Simulation summary

According to ωB97M-V//r2SCAN+rVV10, the ligand transfer F* + BCl3 → Cl* + BFCl2, which hands Cl to a top Hf atom (originally bonded to 5 F and 3 O; already with 2 Cl in place of as many F; already 2.8 Å from its original site) on surface-fluorinated monoclinic HfO2(-111) (F coverage: 18.3 atoms/nm²) (1.31 nm² cell) (remark: not checked against measurements; the starting surface has a lower form; the surface is metastable, as it has a lower form) has an adsorption energy before reaction (negative if bound) of -0.97 eV and a reaction energy (from the separated reactants to the separated products, in the surface's lowest form found) of -0.46 eV.

According to rev-vdW-DF2//r2SCAN+rVV10, the etch step (*O)2SiF2 + HBr(g) → (*O)SiBrF2 + *OH (HBr breaking the Si-O back bond) on α-quartz SiO2(0001) with 9.7 geminal silanols per nm² (1.44 nm² cell) (remark: not checked against measurements) has an adsorption energy before reaction (negative if bound) of -0.49 eV, a reaction energy (from the separated reactants to the product) of 0.68 eV and a reaction energy (from the separated reactants to the product, at the best site found) of 0.34 eV.

At the r2SCAN+rVV10 level, the reaction Si2H6(g) → SiH3* + SiH3* (dissociative adsorption) at the two atoms of one dimer (bare Si and bare Si) on hydrogen-covered Si(001)-(2×1) surface, apart from the reaction site, with one arsenic atom directly underneath that site (2.36 nm² cell) (remark: not checked against measurements) shows an adsorption energy before reaction (negative if bound) of -0.41 eV and a reaction energy (from the separated reactants to the product) of -1.75 eV.

According to HSE06-D3(BJ)//r2SCAN+rVV10, the ligand transfer O* + CF4 → O-CF3* + F*, which hands F to a top Zn atom (originally bonded to 3 O) on bare wurtzite ZnO(10-10) (1.34 nm² cell) (remark: not checked against measurements) has an adsorption energy before reaction (negative if bound) of -0.23 eV and a reaction energy (from the separated reactants to the product) of -1.47 eV.

At the RPBE//r2SCAN+rVV10 level, the reaction SiF4(g) → SiF3* + F* (dissociative adsorption; the two halves go to the two atoms of one dimer) at whichever two nearby dimer atoms give the lowest path (bare Si and bare Si) on clean Si(001)-(2×1) (2.36 nm² cell) (remark: not checked against measurements) shows an adsorption energy before reaction (negative if bound) of 0.09 eV and a reaction energy (from the separated reactants to the product) of -1.30 eV.

At the RPBE//r2SCAN+rVV10 level, the reaction O-H* + SnI4 → O-SnI3* + HI (first ligand exchange) on hydroxylated rutile SnO2(110), with 4.7 terminal OH and 4.7 bridging OH per nm² (1.29 nm² cell) (remark: not checked against measurements; sensitive to the slab's thickness) shows an adsorption energy before reaction (negative if bound) of 0.33 eV.

At the HSE06-D3(BJ)//r2SCAN+rVV10 level, the reaction BH3(g) → BH2* + H* (dissociative adsorption) at the two atoms of one dimer (bare Si and bare Si) on clean Si(001)-(2×1) with a single substitutional Sb in the top layer, at the nearest equivalent site not directly bonded to the reaction site (2.36 nm² cell) (remark: not checked against measurements) shows an adsorption energy before reaction (negative if bound) of -2.20 eV and a reaction energy (from the separated reactants to the product) of -2.15 eV.

According to HSE06-D3(BJ)//r2SCAN+rVV10 with a CCSD(T) cluster correction, the etch step (*Ge)(*GeH)(*Si)Si(OH) + HCl(g) → (*Ge)(*GeH)(*Si)SiCl + H2O(g) (HCl replacing OH) on Si0.5Ge0.5(100) with coadsorbed OH (on every dimer Si) and H (on every dimer Ge) in an alternating-side pattern along the row (at the Si that starts bonded to O at 1.66, Si at 2.36, Ge at 2.40 and Ge at 2.47 Å, whose 1.66 Å bond breaks, 1.22 nm² cell) (remark: not checked against measurements; one random arrangement of the alloy) has an adsorption energy before reaction (negative if bound) of -0.41 eV, a reaction energy (from the separated reactants to the separated products) of -0.23 eV, a reaction energy (from the separated reactants to the adsorbed products, before desorption) of -0.60 eV and a desorption energy of the gaseous product of 0.37 eV.